Simulation summary

r²SCAN with semicore states gives a Ga atom (bonded to 4 O at 1.82 to 1.87 Å) (the 2nd highest in coupling of 3 such) in In-Ga-O in the amorphous phase (In:Ga at. ratio 1:5) (no defects, quench #4) (remark: such values missed their lab check; a learned potential made the glass) a gallium-71 quadrupolar coupling C_Q of 18.0 MHz.
r²SCAN+rVV10 gives the reaction W(CO)6 → W(CO)5* + CO* (dissociative adsorption) on clean (0001) surface of Co (A = 0.84 nm² per surface cell) a TS bond length of the W–C bond that is cleaved of 2.07 Å and a ν_i(TS), lower bound of 50 cm-1.
HSE06 gives an As dangling bond (backed by two Ga) with Se in place of the As near the interface of Al2O3 on As-terminated GaAs(001) (in the GaAs, 0.7 Å away from interface 1 with Al2O3, top (001) face, arsenic termination) (remark: one site in one model; a metastable level; the carrier is trapped on other atoms nearby; this method missed its lab check) a trap energy E_T − E_V for the +2/+1 transition, with respect to the GaAs valence band of 0.02 eV.
ωB97X-D3(BJ) predicts that the prereaction complex for the ligand exchange BHBr2(g) + AlH3(g) → BH2Br(g) + AlH2Br(g) (calculated as a singlet) has a boron–bromine distance for the bond that the reaction cleaves of 1.95 Å, a Mayer bond order for the boron–bromine bond that undergoes cleavage in the reaction of 1.23, an aluminum–hydrogen distance for the bond that the reaction cleaves of 1.76 Å, a Mayer bond order for the aluminum–hydrogen bond that undergoes cleavage in the reaction of 0.40, a r(B–H) for the bond made in the reaction of 1.28 Å and a Mayer bond order for the boron–hydrogen bond established in the course of the reaction of 0.55.
TASK on r²SCAN geometries gives GaP (F-43m) at a substitutional Si doping level of 3.9×10²⁰ cm⁻³ (P-site dopant fraction x = 1.56%) (periodic dopants in charge state q = 0, undoped lattice parameters from r2SCAN, w/o SOC) (remark: not checked against measurements) a valence band edge shift due to doping (lowest split component) of -0.378 eV, a weight of the lowest split VBM level in the spectral function of 14 %, a shift of the second-lowest VBM sublevel (doped − undoped) of 0.127 eV and a share of the valence-band-edge spectral weight in the second-lowest split level of 85 %.
PBEsol on HSE06 geometries gives a Ge vacancy (charge -1; spin moment 1 μB; 3.5 Å into the Si0.5Ge0.5 from the interface; nearest its centre are Si at 1.9 Å, Si at 2.0 Å and Ge at 2.0 Å) in a stack of Si0.5Ge0.5 grown pseudomorphically on Si(001) (remark: atoms' shifts narrowly missed their lab check; one small model of the interface) an initial-state Si 2p binding energy shift due to the defect, for a single atom 4.4 Å from the defect centre of -0.19 eV.
HISS gives H interstitial near the amorphous Y2O3/amorphous SiO2 interface (5.6 Å into amorphous Y2O3 from interface 2, bonded to 1 O + 1 Y at charge +1 and to 4 Y at charge -2) (remark: one site in one model; a metastable level in HSE06; the H stays a proton, with its electrons on the stack's own atoms; its depth differs with its charge; the same calculation in HSE06 missed its lab check) a (0/-1) charge transition level above the VBM of amorphous Y2O3 of 2.27 eV.
r²SCAN+rVV10 predicts that ZnO (wurtzite), Cd content 8.33% of cation sites ((0001) film under +3% biaxial strain, one quasirandom Zn44Cd4O48 supercell, lowest of the unconstrained polarization-reversal paths found, 48 f.u. reversed) (remark: not checked against measurements) has a polarization reversal barrier of 48.0 meV per formula unit.
r²SCAN+rVV10 predicts that a surface Ti atom (bonded to 5 O, and to Si of the adsorbate; 1.2 Å below the adsorbate-free surface's top heavy atom) beside the adsorbed product of the step Si2Cl6 → SiCl3* + SiCl3* (SiCl3 = trichlorosilyl) on bare rutile TiO2(110) (coverage 0.87 per nm²) (remark: the product may have lower forms) has a length of the shortest titanium–oxygen bond of 1.92 Å, a longest Ti–O bond length of 2.07 Å and a length of the Ti-Si bond to the adsorbed species of 2.69 Å.
HSE06 on r²SCAN geometries gives an O atom (bonded to 2 In and 1 Ga; 2.88 Å from the defect) at an O vacancy holding two H (charge 0; as two H on metals; the missing O was bonded to 3 Ga; nearest metals Ga at 1.6 Å, Ga at 2.1 Å, Ga at 2.4 Å, In at 3.3 Å and Ga at 3.4 Å) in amorphous In-Ga oxide (In:Ga = 1:1) (remark: such values missed their lab check; a learned potential made the glass; includes a lasting rearrangement of the glass) a ¹⁷O quadrupolar coupling constant C_Q of 5.99 MHz.
PBEsol ΔSCF on HSE06 geometries gives a Zr atom (bonded to 6 O at 2.01 to 2.15 Å; 2.2 Å from the defect's centre; 4.7 Å into the amorphous ZrO2 from the other interface) at an O vacancy (charge +2; 5.5 Å into the amorphous ZrO2 from the interface) in a stack of amorphous Al2O3 with an amorphous ZrO2 overlayer (remark: atoms' shifts narrowly missed their lab check; one small model of the interface; includes a wider rearrangement of the stack) a Zr 3d binding energy shift with respect to the same atom without the defect of 0.12 eV, an initial-state component of the Zr 3d CLS vs. the same atom in the defect-free cell of 0.08 eV and a core-hole screening contribution to the Zr 3d shift with respect to the same atom in the absence of the defect of 0.04 eV.
optB88-vdW//rev-vdW-DF2 predicts that the reaction SiH4* → SiH3* + H* on Mo(321) precovered with 7.2 Cl per nm² (1.11 nm² cell) (remark: the same calculation in rev-vdW-DF2 missed its lab check on clean surfaces' barriers; an adsorbed state may be short-lived; it may split as it lands) has a forward barrier E_a,fwd, referenced to the adsorbed reactant of 0.02 eV.